Calculated properties

* AlF$_{3}$ (aluminum fluoride) in Pm-3m, No. 221, V$_{\mathrm{F}}$, growth conditions most conducive to defect formation: r2SCAN with HSE06 band edges (remark: The perfect crystal gains by a distortion that a defect or a carrier set off in another calculation, so it is probably unstable at 0 K, and these numbers are for the undistorted form) formation energy (E$_{F}$ = E$_{g}$/2) 0.20 eV
* WMoSe$_{4}$ in Cmm2, No. 35, Mo$_{\mathrm{i}}$, growth conditions most conducive to defect formation: r2SCAN+rVV10 with HSE06 band edges formation energy (E$_{F}$ = E$_{g}$/2) 4.60 eV
* 2H-tungsten diselenide in P6$_{3}$/mmc, No. 194, Pt$_{\mathrm{W}}$: r2SCAN+rVV10 with HSE06 band edges E$_{ZPL}$ (hole capture, initial charge -1) 0.80 eV, relaxation energy for hole capture in charge state -1 0.08 eV, luminescence band maximum for radiative capture of a hole by the defect with charge -1 0.72 eV, 300 K emission peak width (FWHM) for capture of a VBM hole by the -1 charge state 0.15 eV
* Na2LiGaAs2 in Cmce, (010) surface, ending in Na over As: DFT (r2SCAN) azimuthally averaged tensile surface stress 0.5 N/m